Compound  Space group  Case  Method  Calculated E_g^dir [eV]  experimental value
titanium(IV) oxide (TiO2)  Fd-3m  -0.75% biaxial strain in the (110) plane  PBE0  5.697  unstrained TiO2 (anatase, I41/amd): smallest direct gap = 3.5 eV
SnSi3O8  C2/m  +0.5% biaxial strain in the (100) plane  HSE06@PBE  5.374  -
K2SeO  P63mc  -  GW (G₀W₀@PBE)  3.051  -
BaCdAsF  P4/nmm  +3% uniaxial strain along [001]  PBE0@PBE  2.493  -
LaYIn2O6  P3m1  at 6 GPa  DFT (PBEsol)  1.883  -
K6CdCl8  Fm-3m  -  HSE06@PBE  5.383  -
GaIn2BN4  Pmm2  -  DFT (LDA)  0.161  -
Mg2Br3I  P3m1  +3% uniaxial strain along [11-20]  PBE+D3(BJ)  2.949  -
disilicon dinitride oxide (Si2N2O)  Cmc21  -1% uniaxial strain along [001]  HSE06@PBE  6.566  -
Zr3Si3N8  Pm  -  HSE06@PBE  3.284  -
La2Y2N3F3  Pm  -  DFT (PBE)  2.416  -
TiSiC2  P63mc  -  DFT (PBEsol)  1.021  -
wurtzite MgTe  P63mc  -  GW (G₀W₀@PBE)  3.556  band gap = 3.49 eV (β, wurtzite, direct)
Mg2Cd2HgSe5  P3m1  +3% biaxial strain in the (11-20) plane  BLYP+D3(BJ)  0.174  -
Ba3Zr2O7  I4/mmm  -  r²SCAN+rVV10  3.827  -
Ce3SnO8  P4/mmm  -  DFT (PBE)  1.355  -